Calculated properties

crystal & functional & energy change from the start [eV] \\
\hline
Si: silicon with 1 Ge and 1 Sb added, and 3 Si removed, in charge state −1, structure 1d2239 & PBEsol & -0.79 \\